According to r2SCAN+rVV10, triclinic YBiHf₂O₈ (P1̄, triclinic) (partner: Ag(001)) has an adhesion energy per unit area on Ag(001) calculated with r2SCAN+rVV10 of 1.75 J m-2.